First-principles data

When the reaction Ni(EtCp)2* → Ni(cyclo[C(CHCH3)CHCHCHCH])(EtCp)* + H* on Ni/Si-terminated NiSi(111) precovered with 7.8 Ni per nm² (periodic surface cell of 1.54 square nanometres) is calculated with RPBE//rev-vdW-DF2 (remark: the clean surface was searched harder than the layer; it binds differently on the clean surface), the transition-state energy relative to that on the clean surface, both referenced to the gas phase is 0.18 eV.